Simulation summary

crystal & functional & total energy change from the initial state [eV] \\
\hline
Si: silicon with 1 F and 1 Sn added, and 3 Si removed, in charge state −1, structure b63c07 & PBEsol & -0.99 \\